First-principles data

formula & space group & system & method & result \\
\hline
Al3B5N8 & Amm2 & at 4 GPa & r²SCAN+D3(BJ) & longest center-to-vertex distance in the B coordination polyhedron 1.511 angstrom; volume change -9.123 % \\
tungsten chromium boride (WCr2B3) & Amm2 & (001) plane strained biaxially by +1% & DFT-PBEsol & longest center-to-vertex distance in the B coordination polyhedron 1.843 angstrom; εzz (z normal to the (001) plane) -0.667 % \\